Calculated properties

A (11$\bar{2}$0) slab of Ga$_{2}$AsSb (space group P3m1) (slab thickness = 8.4 Å) was studied in r2SCAN+D3(BJ)-ATM, where its surface energy equals 0.58 J/m². A (0 1 0) slab of Sc$_{2}$In$_{3}$AlN$_{6}$ (scandium indium aluminum nitride) (space group C2/m) (slab thickness = 4.8 Å) was studied in r²SCAN, where its surface energy equals 2.23 J/m². Within GGA-PBEsol, a (1 1 0) slab of rock-salt lead selenide (space group Fm$\bar{3}$m) (slab thickness = 13.1 Å) (remark: doubtful: it includes the strain energy of another functional's geometry) is found to have a surface energy of 0.40 J/m². Within PET-MAD-S 1.6+D3(BJ) (machine-learned potential), a (11$\bar{2}$0) slab of CuPt-ordered AlInP$_{2}$ (slab thickness = 6.0 Å) is found to have a surface energy of 1.01 J/m². The (001) surface of WGeSi (space group C2/m) (12.2 Å film) was studied in GGA-PBE, where its surface energy equals 1.27 J/m². A (0 0 1) slab of NiAl$_{5}$ intermetallic (space group P2/m) (slab thickness = 13.1 Å) was studied in EAM (force field) (remark: doubtful: the cells may differ in a second way, such as a distortion that only some of them made, so their differences needn't come from the stated change), where its surface energy equals 1.00 J/m². A (1 1 0) slab of RuRhCo$_{2}$ intermetallic (space group P4/mmm) (slab thickness = 7.4 Å) was studied in optB88-vdW (remark: doubtful: it includes the strain energy of another functional's geometry), where its surface energy equals 2.88 J/m². In experiments on InP (F-43m), the surface energy is 0.86 J/m² ((110) face, fracture surface energy). Within PET-OMat-S (machine-learned potential), a (10$\bar{1}$0) slab of WZ indium phosphide (slab thickness = 7.3 Å) is found to have a surface energy of 0.50 J/m². A (11$\bar{2}$0) slab of AuAsTe$_{2}$ (space group P3m1) (slab thickness = 7.0 Å) was studied in GGA-PBEsol, where its surface energy equals 0.10 J/m². A (11$\bar{2}$0) slab of hexagonal close-packed iridium (slab thickness = 8.3 Å) was studied in LDA (remark: doubtful: it includes the strain energy of another functional's geometry), where its surface energy equals 3.50 J/m². Within PET-OMat-S (machine-learned potential), a (1 1 0) slab of Ru$_{2}$PtCoAl$_{2}$ intermetallic (space group P4mm) (slab thickness = 8.2 Å) is found to have a surface energy of 1.81 J/m². A (11$\bar{2}$0) slab of KNaF$_{2}$ (potassium sodium fluoride) (space group R$\bar{3}$m) (slab thickness = 3.5 Å) was studied in SevenNet-l3i5 (machine-learned potential), where its surface energy equals 0.36 J/m².